DFT results

With rev-vdW-DF2, we obtain for a 5-atom Pd cluster on monolayer 1T-HfS2 (lowest form found, unreacted with the surface) (remark: the same calculation in r2SCAN+rVV10 missed its lab check; rests on an intact structure that is metastable against reacting with the surface) an energy to split into adsorbed clusters of 3 and 2 atoms of 0.00 eV.